First-principles data

Compound; Symmetry; Case; Method; Remark; Result
1T-platinum ditelluride; -; P dopant on a Pt site, site fraction 1/9; DFT-HSE06; doubtful; DOS near E_F (about ±0.4 eV) 0.278 states/eV per atom
Ba6PtS5; C2/m; (010) surface, 20.1 Å film; DFT-HSE06; -; calculated band-gap energy 2.66 eV
cubic tungsten dinitride (WN2); Fd-3m, cubic; -; DFT-r2SCAN; -; length of lattice vector a 8.504 Å
TiMnRh2; P4/mmm; neutral Rh-on-Mn antisite, 32-atom cell; DFT-PBEsol; -; "DOS near E_F (about ±0.4 eV) 0.658 states/eV per atom; DOS spin polarization near E_F 20.12 %; total magnetization of the cell 32.86 μB; maximum site-projected spin moment 3.800 μB"
monoclinic Ga3In5Se6Te2; Cm, monoclinic; two-dimensional (2D) nanosheet, 2 ML; rVV10; -; electron affinity 4.78 eV
triclinic Au3Cu7Ga4; P-1, triclinic; neutral vacancy on the Ga sublattice (next to 4 Au and 6 Cu), periodic cell with 28 atoms; vdW-DF-cx; -; DOS near E_F (about ±0.4 eV) 0.305 states/eV per atom
rhombohedral ordered ScTe0.5Se0.5; R-3m, rhombohedral; -; GAM; -; "DOS near E_F (about ±0.2 eV) 0.588 states/eV per atom; mean Fermi speed 3.147 10⁵ m/s"
YPdBi2; P4/nmm; (100) surface, 6.9 Å film; BLYP; doubtful; DOS near E_F (about ±0.2 eV) 0.694 states/eV per atom
AlOs; -; film with its surfaces parallel to the (110) planes, thickness: approx. 11 Å; DFT-PBEsol; -; DOS near E_F (about ±0.2 eV) 0.891 states/eV per atom
cubic Mg3NiO4; Pm-3m, cubic; Bi dopant on a Ni site, site fraction 1/8; DFT-HSE06; doubtful: the moment doesn't fit the electron count, so bands are partly filled on this k-mesh; "calculated largest energy gap near the Fermi level 2.990 eV; calculated electronic gap between occupied and empty levels 0.000 eV; total magnetization of the cell 1.25 μB; maximum site-projected spin moment 1.624 μB"
AsP5; Cm; sheet, 3 layers; r2SCAN+rVV10; doubtful; electron affinity 4.49 eV
PtAg3; I4/mmm; -; EAM (force field); without LO-TO splitting; highest phonon wavenumber at q = 0 (without LO–TO splitting) 196 1/cm
RuPtZnAl; F-43m; (110) surface, 8.5 Å film; DFT-r2SCAN; -; "avg. NN distance r_NN 2.565 Å; slab thickness between the outermost nuclei 6.708 Å; separation of the closest pair of atoms 2.531 Å"
NbCo2Ga; Fm-3m; (110) surface, 4.2 Å film; DFT-r2SCAN; doubtful; E_surf 2.36 J/m²
monoclinic LiNa4O4Ru; C2, monoclinic; -; DFT-r2SCAN; doubtful; electron effective mass m* 5.26 mₑ
Zr4AlAs; P4/mcc; (101) surface, 8.4 Å film; DFT-HSE06; -; calculated band-gap energy 0.00 eV
TiGeN2O; Cc; Si substituting for Ge, 1 in 6; DFT-HSE06; -; energy of substitution -2.76 eV
Sr2ZnPBi; P21/m; -; DFT-r2SCAN; -; hole effective mass (harmonic mean over directions) 0.122 mₑ
Re2SeTe3; P-1; neutral Re-on-Se antisite, 36-atom cell, from the pure elements; PET-OMat-S (machine-learned potential); doubtful: it includes the strain energy of another functional's geometry; defect formation energy 5.20 eV
monoclinic AlAu2GaGe2Se8; C2, monoclinic; -; DFT-r2SCAN; -; calculated band-gap energy 1.16 eV
MnSc2FeO6; R-3; -; DFT-r2SCAN; not the ground state; "DOS near E_F (about ±0.4 eV) 0.385 states/eV per atom; DOS spin polarization near E_F -60.84 %; maximum site-projected spin moment 3.693 μB"
monoclinic NiPd; C2/m, monoclinic; (001)-oriented surface, 4.3 Å slab; WC; -; calculated band-gap energy 0.00 eV
tetragonal Pd9TaZn2; P4/mmm, tetragonal; neutral vacancy on the Zn sublattice, 48-atom cell, μ_i = μ_i(pure element); DFT-r2SCAN; -; defect formation energy 2.60 eV
tetragonal HfMg3Sc4; P4/mmm, tetragonal; -; DFT-PBEsol; -; incompressibility 56 GPa
rhombohedral AsClSr2; R-3m, rhombohedral; (11-20)-oriented surface, 11.1 Å slab; TASK; -; calculated band-gap energy 2.41 eV
cubic Co3CuN; Pm-3m, cubic; neutral vacancy on the N sublattice, periodic cell with 35 atoms; DFT-r2SCAN; -; "DOS near E_F (about ±0.4 eV) 0.557 states/eV per atom; DOS spin polarization near E_F -66.64 %; total magnetization of the cell 33.7 μB; maximum site-projected spin moment 1.729 μB"
HfAgZn; I4mm; (110) surface, 10.8 Å film; DFT (LDA); -; workfunction 4.37 eV
trigonal Al2CoCu3Hf2; P3m1, trigonal; neutral vacancy on the Co sublattice, periodic cell with 32 atoms; DFT-r2SCAN; -; DOS near E_F (about ±0.4 eV) 0.469 states/eV per atom
tetragonal ordered Hf0.25Zr0.75O2; I-42m, tetragonal; neutral Li interstitial, periodic cell with 24 atoms; DFT-r2SCAN; -; "reflectance R at λ = 589 nm 12.76 %; n at 589 nm 2.098; k at 589 nm 0.149; n at 193 nm 2.838; k at 193 nm 0.787"
tetragonal Co2CuPt3; P4/mmm, tetragonal; (101)-oriented surface, 10.4 Å slab; DFT-HSE06; -; magnetic moment 0.90 μB per atom
rhombohedral Sb2SnTe4; R-3m, rhombohedral; Hf dopant on a Sb site, site fraction 1/8; DFT (LDA); doubtful: it includes the strain energy of another functional's geometry; energy of substitution -1.11 eV
monoclinic Al3As2InP2; Cm, monoclinic; Sb dopant on a P site (next to 3 Al and 1 In), site fraction 1/8; SOGGA; doubtful: it includes the strain energy of another functional's geometry; energy of substitution 0.95 eV